Task: estimate the HSE06 result for hexagonal Ca2H3NO6 (P-62m).
Answer: calculated Eg (direct) 5.246 eV

Q: What does r2SCAN give for LuTiGe (P4/nmm) (remark: doubtful: it includes the strain energy of another functional's geometry)?
A: The formation enthalpy is -0.77 eV per atom.

Task: estimate the HSE06 result for a sheet of Cu2WS4.
Answer: valence band maximum below the vacuum level 6.42 eV

Q: What does TPSS give for SnSi2CGe2 (Imm2)?
A: The near-Fermi-level density of states (DOS, window half-width ≈ 0.2 eV) is 0.237 states/eV per atom.